Simulation summary

## Ga3AsP2O12 (C2, #5), +1.6% (100) biaxial strain, out-of-plane dimension fixed
r²SCAN results
strain energy: 2.129 meV atom⁻¹
mean in-plane normal stress in the tension-positive convention: 1.570 GPa

## YSi2TaO8 (I-4m2, #119), uniaxial strain ∥ [100]: -2%
SevenNet-l3i5 (machine-learned potential) results
strain energy: 5.027 meV atom⁻¹
uniaxial stress σ (positive in tension): -7.274 GPa

## WMo3S6Se2 (P3m1, #156), biaxially strained by +3% in the (0001) plane
PBE+D3(BJ) results
strain energy: 24.81 meV atom⁻¹
mean in-plane normal stress in the tension-positive convention: 7.207 GPa

## SiGe (Cm, #8), +4.5% [010]/[001] shear strain
Tersoff (force field) results
strain energy: 6.709 meV atom⁻¹
τ_shear: 2.230 GPa

## Ta2Nb2AsBi3 (C2, #5), biaxially strained by +1% in the (001) plane
LDA results
remark: doubtful
strain energy: 3.822 meV atom⁻¹

## ZrTiSe4, sheet, -1.6% biaxial strain in its plane
GFN1-xTB (tight binding) results
strain energy: 3.077 meV atom⁻¹
mean in-plane stress (σ_xx + σ_yy)/2 (negative in compression): -0.730 N/m

## GaAl2Sb2As (Imm2), +1.5% biaxial strain in the (001) plane
GGA-PBE results
strain energy: 3.057 meV atom⁻¹
mean in-plane normal stress in the tension-positive convention: 1.216 GPa

## Na2TaNbO6 (P4/mmm, #123), uniaxial strain ∥ [100]: -4.5%
GGA-PBEsol results
strain energy: 40.55 meV atom⁻¹
uniaxial stress σ (positive in tension): -24.87 GPa

## cubic BaSnO3 (Pm-3m, #221), biaxially strained by +1.5% in the (111) plane
rigid-ion Morse (force field) results
strain energy: 6.047 meV atom⁻¹
mean in-plane normal stress in the tension-positive convention: 4.496 GPa

## Fe2ZrSi2 (I4/mmm, #139), biaxially strained by +2.4% in the (001) plane
MACE-MPA-0 (machine-learned potential) results
strain energy: 6.128 meV atom⁻¹
mean in-plane normal stress in the tension-positive convention: 3.285 GPa

## TiNb3Co4 (P4/mmm), +2% biaxial strain in the (001) plane
MACE-MPA-0 (machine-learned potential) results
remark: doubtful: it relaxed to a cell whose proportions differ from the given one's by over 8%
strain energy: 10.77 meV atom⁻¹
mean in-plane normal stress in the tension-positive convention: 6.308 GPa

## ScSn3Si4 (Pm-3m, #221), biaxially strained by +1.5% in the (001) plane
PET-OMat-S (machine-learned potential) results
strain energy: 3.541 meV atom⁻¹
mean in-plane normal stress in the tension-positive convention: 1.545 GPa

## Sr2TiRuO6 (P4/mmm, #123), +1.5% [100]/[001] shear strain
MACE-MPA-0 (machine-learned potential) results
strain energy: 0.611 meV atom⁻¹
τ_shear: 1.052 GPa

## W2MoN3 (Amm2, #38), biaxially strained by +1.5% in the (010) plane
MACE-MPA-0 (machine-learned potential) results
strain energy: 11.27 meV atom⁻¹
mean in-plane normal stress in the tension-positive convention: 11.98 GPa

## BiSbTe2 (P3m1, #156), biaxially strained by -1.2% in the (0001) plane
PBE+D3(BJ) results
strain energy: 2.009 meV atom⁻¹
mean in-plane normal stress in the tension-positive convention: -0.835 GPa

## Fe2GaP (P21), +4.5% biaxial strain in the (001) plane, other dimensions held
PET-OMat-S (machine-learned potential) results
strain energy: 41.40 meV atom⁻¹
mean in-plane normal stress in the tension-positive convention: 10.71 GPa

## BaSrHf2O6 (P4/mmm, #123), uniaxial strain ∥ [100]: -0.8%
AM05 results
strain energy: 0.926 meV atom⁻¹
uniaxial stress σ (positive in tension): -2.664 GPa

## anhydrite (CaSO4) (Cmcm), -3% biaxial strain in the (010) plane
LDA results
strain energy: 12.69 meV atom⁻¹
mean in-plane normal stress in the tension-positive convention: -5.961 GPa

## In2PAs (P-4m2, #115), biaxially strained by +0.8% in the (110) plane
GFN1-xTB (tight binding) results
strain energy: 0.627 meV atom⁻¹
mean in-plane normal stress in the tension-positive convention: 0.467 GPa

## In3GaSe4 (P3m1, #156), uniaxial strain ∥ [1-100]: +1%
MACE-MPA-0+D3(BJ) (machine-learned potential) results
strain energy: 0.539 meV atom⁻¹
uniaxial stress σ (positive in tension): 0.595 GPa

## Na2In2GeS6 (Cc), -1.6% uniaxial strain along [001]
GGA-PBEsol results
strain energy: 0.815 meV atom⁻¹
uniaxial stress σ (positive in tension): -0.545 GPa

## In2SeS, freestanding sheet, biaxially strained in plane by +1%
PET-OMat-S+D3(BJ) (machine-learned potential) results
strain energy: 1.488 meV atom⁻¹
mean in-plane stress (σ_xx + σ_yy)/2 (negative in compression): 0.682 N/m

## BaSrRu2O6 (Fm-3m, #225), biaxially strained by -0.5% in the (111) plane
SevenNet-0 (machine-learned potential) results
strain energy: 0.494 meV atom⁻¹
mean in-plane normal stress in the tension-positive convention: -1.219 GPa

## TiMo6Al (Pm-3, #200), uniaxial strain ∥ [111]: +1.5%
PET-OMat-S (machine-learned potential) results
strain energy: 2.362 meV atom⁻¹
uniaxial stress σ (positive in tension): 3.304 GPa